Simulation summary

Compound & Space group & Functional & Result \\
\hline
ScBi2TiO6 & R3, #146 & PBEsol & atomic volume 12.7 Å^3/atom \\
Pb5CdTe6 & C2/m & HSEsol & calculated minimum direct band gap 1.332 eV \\